Within TASK, interstitial O near the interface of HfO2/SiO2 on Si(001) (1.9 Å into the amorphous HfO2 from interface 2, the first interface of SiO2 with HfO2, bonded to 2 Hf + 1 O at charge 0, bonded to 3 Hf at charge -2) (remark: one site in one model; one charge is only metastable; the same calculation in HSE06 missed its lab check) is found to have a trap energy ET − EV for the 0/-2 transition, referenced to the Si valence band of -1.84 eV.
Within TASK, interstitial carbon near the Si₄O₅N₂/Si(001) heterointerface (0.7 Å into the Si from interface 2, bonded to 1 H + 3 Si at charge +2, bonded to 3 Si at charge -2) (remark: one site in one model; one charge is only metastable; includes a wider rearrangement of the stack; its rebonding leaves an atom further out short of a bond; the same calculation in HSE06 missed its lab check) is found to have a trap energy ET − EV for the 0/-1 transition, referenced to the Si valence band of 1.19 eV.
Within HSE, near-interfacial oxygen vacancy in the SiO₂/Si(110) system (3.4 Å into the amorphous SiO2 from interface 2, at a site bonded to 2 Si) (remark: one site in one model; one charge is only metastable; the carrier is trapped on other atoms nearby; its rebonding leaves an atom further out short of a bond; this method missed its lab check) is found to have a trap energy ET − EV for the +1/0 transition, referenced to the Si valence band of -0.81 eV, an EC − Et (+1/0, Si) of 1.93 eV, a +1/0 trap level above the valence band edge of amorphous SiO₂ of 2.79 eV and a (+1/0) charge transition level below the CBM of amorphous SiO₂ of 4.68 eV.
near-interfacial V_N (O added) in Si₃N₄/Si(001) (0.3 Å into the amorphous Si3N4 from interface 1) was studied in r²SCAN (remark: one site in one model; one charge is only metastable; the defect moves or rebonds away from this site; includes a wider rearrangement of the stack; the same calculation in HSE06 missed its lab check), where its trap energy ET − EV for the 0/-1 transition, referenced to the Si valence band equals 2.08 eV.